Compound, Space group, Functional, Remark, Enthalpy of mixing ΔH_mix from the Imm2 end members Mg₂Zn₃S₅ and Mg₂Cd₃S₅ [meV per atom]
Mg₂Zn₂CdS₅, #8, DFT-LDA, doubtful: it includes the strain energy of another functional's geometry, 3.782